(0001) surface of wurtzite CoO bearing 5.7 bridging OH groups per square nanometre, representing cobalt native oxide, reaction O-H* + SiMe2(NMe2)2 → O-SiMe2(NMe2)* + HNMe2 (SiMe2(NMe2)2 = bis(dimethylamino)dimethylsilane), in-plane cell area 1.40 nm², pressure of the gas 10 Pa | transition-state theory on r²SCAN+rVV10 (remark: this method missed its lab check on sticking probabilities; a lower path may exist; with estimated vibrations) | log k_b (base 10, backward reaction, s⁻¹) at 250 °C -3.7 | log10 of the reaction probability per surface collision at 250 °C -8.4
bare TiN(100), reaction RuCpEt(CO)2 → Ru(C5H5)(CO)2* + Et* (RuCpEt(CO)2 = dicarbonyl(cyclopentadienyl)(ethyl)ruthenium) at a full inhibitor layer of acetic acid (bound by AcOH → C2H3O2* + ½ H2; 5.6 per nm²), 1.78 nm² cell, gas at 10 Pa | transition-state theory on r²SCAN+rVV10 (remark: not checked against measurements; a product has no bond to the surface, and might desorb; an unconfirmed saddle; other bonds change too; with estimated vibrations) | log k_b (base 10, backward reaction, s⁻¹) at 250 °C 9.2
bare Mo(110), reaction C3H10NSi* → CH3* + C2H7NSi* at a full inhibitor layer of hexamethyldisilazane (bound by SiMe3(NHSiMe3) → SiC3H10N* + SiC3H9*; 1.3 per nm²), 1.54 nm² cell | transition-state theory on rev-vdW-DF2//r²SCAN+rVV10 (remark: r2SCAN+rVV10 missed its lab check on layers' densities and losses; the products may lie far above their lowest places; with estimated vibrations) | log k_b (base 10, backward reaction, s⁻¹) at 250 °C 0.1
bare Cu(111) slab, reaction C4H11O3Si* + H2 → Si(nBu)(OH)3 + H* at a full inhibitor layer of butyltrihydroxysilane (bound by Si(nBu)(OH)3 → SiC4H11O3* + ½ H2; 5.4 per nm²), in-plane cell area 1.48 nm², pressure of the gas 10 Pa | transition-state theory on rev-vdW-DF2//r²SCAN+rVV10 (remark: r2SCAN+rVV10 missed its lab check on layers' densities and losses; may be too slow, as its settled product isn't used; the reference surface relaxed to a lower form; the saddle may be that of another motion; the top comes before the co-reactant splits) | log k_b (base 10, backward reaction, s⁻¹) at 250 °C 5.4 | log10 of the reaction probability per surface collision at 250 °C -15.4
bare Ru(0001) slab, reaction [C4H9O3Si]H* + RuO4 → [C4H9O3Si]RuO3(OH)* at a full inhibitor layer of butyltrihydroxysilane (bound by Si(nBu)(OH)3 → SiC4H11O3* + ½ H2; 5.1 per nm²), less one molecule per cell,, in-plane cell area 1.57 nm², pressure of the gas 10 Pa | transition-state theory on r²SCAN+rVV10 (remark: not checked against measurements; from a constrained structure, not a true saddle; other bonds change too; the reference layer relaxed to a lower form; the top may be a constrained point on the way into the layer; with estimated vibrations) | log k_b (base 10, backward reaction, s⁻¹) at 250 °C -8.9
amorphous Si3N4 with 4.3 NH2 and 4.3 NH per nm², reaction C8H18O3P* + H* → C8H18 + HO3P* at a full inhibitor layer of octylphosphonic acid (bound by OctPO3H2 + NH2* → PC8H18O3* + NH3; 4.3 per nm²), 1.16 nm² cell | transition-state theory on ωB97M-V//r²SCAN+rVV10 (remark: r2SCAN+rVV10 missed its lab check on layers' densities and losses; its edge-sharing tetrahedra may be unusually reactive; one patch of a glass that a learned potential made; other bonds change too; the slab has a lower form) | log k_b (base 10, backward reaction, s⁻¹) at 250 °C 9.5
hydroxylated (0001) surface of hexagonal La2O3 with 10.0 OH groups per nm², reaction Ru(tmm)(CO)3 → RuC7H6O3* (in which the surface's O-H bond parts; Ru(tmm)(CO)3 = tricarbonyl(trimethylenemethane)ruthenium) at a full inhibitor layer of butanethiol (bound by BuSH + OH* → C4H9S* + H2O; 5.8 per nm²), less one molecule per cell,, in-plane cell area 1.20 nm², pressure of the gas 10 Pa | transition-state theory on rev-vdW-DF2//r²SCAN+rVV10 (remark: not checked against measurements; a higher saddle may lie on the way; an unconfirmed saddle; other bonds change too; the slab has a lower form; the surface has many forms, and lower ones may exist; with estimated vibrations) | log k_b (base 10, backward reaction, s⁻¹) at 250 °C 11.1
Cu2O(100) with 5.6 bridging OH per nm² (a model of copper's native oxide), carrying the product of O-H* + RuCpEt(CO)2 → O-RuEt(CO)2* + CpH, reaction RuEt(CO)2* + H2 → RuH(CO)2* + C2H6, in-plane cell area 1.43 nm², pressure of the gas 10 Pa | transition-state theory on r²SCAN+rVV10 (remark: not checked against measurements; a higher saddle may lie on the way; its electronic state is in doubt; the path was followed in a higher electronic state; the precursor's own reaction is doubtful) | log k_b (base 10, backward reaction, s⁻¹) at 250 °C 2.4
a-HfO2 slab with 6.7 surface OH per nm², reaction Hf(NMe2)4 → HfC8H24N4(H)* (in which the surface's O-H bond parts, with what it took from the surface in brackets; Hf(NMe2)4 = tetrakis(dimethylamido)hafnium) at a full inhibitor layer of butyl(dimethylamino)dimethylsilane (bound by SiMe2(nBu)(NMe2) + H* → SiC6H15* + C2H7N; 2.5 per nm²), in-plane cell area 1.19 nm², pressure of the gas 10 Pa | transition-state theory on r²SCAN+rVV10 (remark: not checked against measurements; a product has no bond to the surface, and might desorb; one patch of a glass that a learned potential made; with estimated vibrations) | log k_b (base 10, backward reaction, s⁻¹) at 250 °C 10.0
Si(100)-(2×1):H with one H per dimer atom, reaction Si-H* + Ru(tmm)(CO)3 → Si-Ru(CO)3(tmm·H)* (Ru(tmm)(CO)3 = tricarbonyl(trimethylenemethane)ruthenium), in-plane cell area 1.18 nm², pressure of the gas 10 Pa | transition-state theory on ωB97M-V//r²SCAN+rVV10 (remark: r2SCAN+rVV10 missed its lab check on sticking probabilities; from a constrained structure, not a true saddle; with estimated vibrations) | log k_b (base 10, backward reaction, s⁻¹) at 250 °C -14.3 | log10 of the reaction probability per surface collision at 250 °C -17.1
bare W(110) slab, reaction C2H3O2* → C2H3O* + O* at a full inhibitor layer of acetic acid (bound by AcOH → C2H3O2* + ½ H2; 7.4 per nm²), cell footprint 1.48 nm² | transition-state theory on rev-vdW-DF2//r²SCAN+rVV10 (remark: r2SCAN+rVV10 missed its lab check on layers' densities and losses; the products may lie far above their lowest places; with estimated vibrations) | log k_b (base 10, backward reaction, s⁻¹) at 250 °C 11.2
unpassivated (010)-oriented NiSi (Pnma axes, with b the smallest lattice constant), reaction Ru(EtCp)2 → Ru(EtCp)* + EtCp* (Ru(EtCp)2 = bis(ethylcyclopentadienyl)ruthenium), in-plane cell area 1.13 nm², pressure of the gas 10 Pa | transition-state theory on optB88-vdW//r²SCAN+rVV10 (remark: r2SCAN+rVV10 missed its lab check on sticking probabilities; a higher saddle may lie on the way; crowded by its periodic images; the slab has a lower form) | log k_b (base 10, backward reaction, s⁻¹) at 250 °C 0.5 | log10 of the reaction probability per surface collision at 250 °C 0.0
hydroxylated wz-ZnO(0001) slab with a bridging OH surface density of 5.6 nm⁻², reaction [C4H9S]* + MoO2Cl2 → Cl* + [C4H9S]MoO2Cl at a full inhibitor layer of butanethiol (bound by BuSH + OH* → C4H9S* + H2O; 5.5 per nm²), less one molecule per cell,, in-plane cell area 1.44 nm², pressure of the gas 10 Pa | transition-state theory on HSE06-D3(BJ)//r²SCAN+rVV10 (remark: not checked against measurements; from a constrained structure, not a true saddle; in the adsorbed product the ligand only bridges to the surface; other bonds change too; the polar slab has an unscreened field; the top may be a constrained point on the way into the layer; with estimated vibrations) | log k_b (base 10, backward reaction, s⁻¹) at 400 °C 5.4
bare cubic TaN(100), distorted, reaction [C4H9O3P]H* + MoCl5 → [C4H9O3P]MoCl4* + HCl at a full inhibitor layer of butylphosphonic acid (bound by BuPO3H2 → PC4H10O3* + ½ H2; 5.2 per nm²), in-plane cell area 1.54 nm², pressure of the gas 10 Pa | transition-state theory on r²SCAN+rVV10 (remark: not checked against measurements; each molecule is taken to wait as the bound ion; the ideal slab's distortion is peculiar to this cell; with estimated vibrations) | log k_b (base 10, backward reaction, s⁻¹) at 400 °C 12.6 | log10 of the reaction probability per surface collision at 400 °C -11.0
Ge(100)-(2×1), with one H on each dimer atom, reaction Ge-H* + RuO4 → Ge-(RuO4·H)*, 1.28 nm² cell, gas at 10 Pa | transition-state theory on optB88-vdW//r²SCAN+rVV10 (remark: r2SCAN+rVV10 missed its lab check on sticking probabilities; a lower path may exist; the path was followed in a higher electronic state) | log k_b (base 10, backward reaction, s⁻¹) at 250 °C -4.3 | log10 of the reaction probability per surface collision at 250 °C 0.0